Relaxed structures from a DFT study of Cr on La's site in La2O3 (P-3m1)

They can include metastable forms, forms that only their symmetry keeps from distorting, and reference structures, such as a clean host or a free molecule. Many lattices were held, and may come from another functional. Learned potentials proposed many of the starting structures, and made any amorphous part.

A supercell with the defect (1 Cr, 47 La and 72 O atoms, charge +1, net moment 2 μB), relaxed in HSE06:
120
Lattice="0 13.6321 0 11.8057 -6.816 0 0 -6.816 -12.254" pbc="T T T"
O 4.249 -6.978 -12.171
O 1.967 -3.041 -12.19
O 11.492 -0.164 -12.172
La 9.865 -7.949 -10.751
La 0.003 -4.556 -10.781
La 3.932 -4.556 -10.782
La 5.876 -1.133 -10.751
La 1.968 5.699 -10.795
La 5.914 -7.948 -10.731
La 7.848 -4.571 -10.734
La 11.772 -4.508 -10.75
La 1.967 -1.134 -10.746
La 9.827 -1.132 -10.731
La 7.892 2.245 -10.734
La 3.969 2.308 -10.75
O 1.967 -5.672 -10.155
O 1.968 1.225 -10.153
O 7.937 -9.13 -10.121
O 11.776 -9.106 -10.065
O 9.829 -5.678 -10.121
O 3.965 -2.289 -10.066
O 7.804 -2.314 -10.121
O 5.912 1.138 -10.121
O 0.02 4.536 -10.064
O 3.916 4.536 -10.065
O 5.905 -5.649 -10.035
O 9.836 1.166 -10.035
O 5.934 -7.956 -8.254
O 9.831 -7.942 -8.324
O 0.017 -4.562 -8.296
O 3.918 -4.562 -8.297
O 7.869 -4.543 -8.285
O 11.789 -4.544 -8.315
O 1.968 -1.111 -8.281
O 5.91 -1.126 -8.324
O 9.807 -1.141 -8.254
O 3.952 2.272 -8.315
O 7.872 2.273 -8.285
O 1.968 5.711 -8.334
La 11.792 -9.1 -7.679
La 9.827 -5.689 -7.663
La 3.949 -2.284 -7.679
La 7.842 -2.278 -7.656
La 5.914 1.127 -7.663
La 1.968 1.166 -7.723
La 7.899 4.538 -7.656
La 0.013 4.566 -7.677
La 3.922 4.566 -7.677
La 1.968 7.945 -7.663
La 5.891 -5.672 -7.637
La 9.85 1.143 -7.637
O 1.968 3.416 -6.175
O 7.947 -6.797 -6.081
O 11.782 -6.798 -6.13
O 9.886 -3.462 -6.088
O 5.863 -3.371 -6.127
O 1.968 -3.343 -6.104
O 3.958 0.018 -6.13
O 7.794 0.02 -6.08
O 5.856 3.354 -6.088
O 9.879 3.445 -6.126
O 0.021 6.774 -6.102
O 3.913 6.775 -6.102
La 1.968 -1.174 -4.765
La 3.98 2.294 -4.75
La 11.76 -4.524 -4.75
La 9.839 -7.942 -4.617
La 7.899 -4.568 -4.582
La 3.937 -4.513 -4.583
La 5.901 -1.126 -4.617
La 9.861 -1.149 -4.587
La 7.841 2.248 -4.581
La 11.804 2.304 -4.583
La 1.967 5.691 -4.618
La 5.88 5.668 -4.587
O 1.968 1.141 -4.114
O 7.889 -2.287 -3.97
O 9.841 1.135 -3.957
O 7.852 4.529 -3.97
O 1.967 7.984 -3.962
O 5.899 7.951 -3.957
O 9.907 -5.64 -3.893
O 3.863 -2.228 -3.912
O 5.831 1.176 -3.893
O 0.003 4.471 -3.913
O 3.932 4.473 -3.914
O 0.073 11.405 -3.912
Cr 1.967 1.143 -2.297
O 7.887 -4.561 -2.154
O 5.939 -1.158 -2.231
O 9.857 -1.148 -2.159
O 7.853 2.254 -2.154
O 11.802 2.302 -2.155
O 1.968 5.73 -2.233
O 5.884 5.668 -2.159
O 9.802 5.658 -2.232
O 3.938 9.118 -2.155
O 1.972 -0.62 -2.131
O 0.438 2.02 -2.134
O 3.493 2.028 -2.134
La 9.88 -5.735 -1.48
La 7.88 -2.283 -1.544
La 3.96 -2.202 -1.489
La 5.858 1.082 -1.48
La 9.84 1.135 -1.525
La 0.071 4.536 -1.489
La 3.864 4.536 -1.489
La 7.861 4.532 -1.544
La 11.782 4.615 -1.489
La 1.967 7.974 -1.538
La 5.901 7.951 -1.525
O 10.012 -3.517 -0.105
O 5.729 3.298 -0.106
O 1.967 10.45 -0.123
O 5.86 -3.374 -0.028
O 7.815 0.014 -0.022
O 9.881 3.442 -0.028
O 0.002 6.763 -0.037
O 3.934 6.765 -0.036
O 7.926 6.83 -0.023
